| formula | space group | system | theory | remark | ⁶⁹Ga nuclear quadrupole coupling eQV_zz/h [MHz] | net spin within the atom's Voronoi cell [electrons] |
|---|---|---|---|---|---|---|
| wurtzite GaN | - | Sn–vacancy defect pair (SnGa–VGa), charge -1, spin 1/2, about C1 symmetry, nucleus: Ga with 4 N at 1.92 to 1.96 Å, 1.92 Å from the atom with the most spin, the higher in isotropic coupling's size of 2 such | PBEsol on HSE06 geometries | - | 11.7 | -0.001 |
| monoclinic Ga₂O₃ | - | Zn at the Ga position (ZnGa), charge +1, spin 1, on the Ga site with 4 O at a mean 1.84 Å, about Cs symmetry, nucleus: Ga with 4 O at 1.81 to 1.91 Å, 1.91 Å from the atom with the most spin, mean of 2 alike | r²SCAN on HSE06 geometries | - | 27.6 | -0.006 |
| InGaZnO₄ | P2/m, No. 10 | Sn–vacancy defect pair (SnGa–VZn), Ga and Zn ordered in rows, charge 0, spin 1/2, about C1 symmetry, nucleus: Ga with 5 O at 1.86 to 2.18 Å, 4.46 Å from the atom with the most spin | PBEsol on HSE06 geometries | this charge is never the stable one | 12.9 | 0.000 |